According to r²SCAN+U, trigonal AcAlPuO<sub>6</sub> (space group P312) has an average net Bader charge per Al atom of 2.59 e, an average net Bader charge per Ac atom of 2.41 e, an average net Bader charge per Pu atom of 2.66 e and an average net Bader charge per O atom of -1.28 e.
According to DFT-r2SCAN, tetragonal Y<sub>2</sub>Sn<sub>3</sub>Sb (space group I4<sub>1</sub>/amd) has a reflectance at a wavelength of 450 nm of 47 %, a reflectance at a wavelength of 550 nm of 51 %, a reflectance at a wavelength of 633 nm of 57 % and a reflectance at a wavelength of 650 nm of 58 %.
At the DFT-r2SCAN level, La2MgAu4Al3 (space group P-4m2) (remark: metallic, and in good metals electrons carry most of the heat) shows a bulk modulus divided by modulus of rigidity of 3.01, a compressional wave velocity of 3.83 km/s, a transverse wave speed c<sub>T</sub> of 1.84 km/s, a Debye sound velocity v<sub>D</sub> of 2.07 km/s, a Debye temperature (Θ<sub>D</sub>) of 222 K and a minimum lattice thermal conductivity κ<sub>min</sub> of 0.54 W/m·K.
According to DFT-r2SCAN, Ti3PdC2 (space group P63/mmc) has a spectral position of the reflectivity minimum of 460 nm and a minimum reflectance of the dip of 43 %.
At the DFT-r2SCAN level, trigonal Ni<sub>3</sub>AlSi<sub>2</sub> (space group P-3m1) shows an interband ε<sub>2</sub> at 0.5 eV of 11, an interband ε<sub>2</sub> at 0.75 eV of 7.4, an interband ε<sub>2</sub> at 1 eV of 12, an interband ε<sub>2</sub> at 1.25 eV of 20, an interband ε<sub>2</sub> at 1.5 eV of 28 and an interband ε<sub>2</sub> at 2 eV of 20.
At the DFT-r2SCAN level, tetragonal Hf<sub>2</sub>Ta<sub>2</sub>Pd (space group I4/mmm) shows an ε′(633 nm) of -0.04 and an imaginary permittivity ε″ at 633 nm of 22.
At the DFT-HSE06 level, monoclinic Ca<sub>5</sub>Ru<sub>2</sub>N<sub>6</sub> (space group C2/c) shows a theoretical band-gap energy of 0.3 eV.
At the r²SCAN+rVV10 level, tetragonal SrLaBi (space group I4/mmm) shows an ω<sub>p</sub> of 3.07 eV, a Fermi-surface rms average of v<sub>F</sub> of 4.42 ×10⁵ m/s, a bulk resistivity × electron mean free path of 25.1 ×10⁻¹⁶ Ω m², a smallest intraband plasma frequency of 0.72 eV, a highest plasma frequency ω<sub>p</sub> in any direction of 3.72 eV and a ρ<sub>0λ</sub> along the best axis of 17.1 ×10⁻¹⁶ Ω m².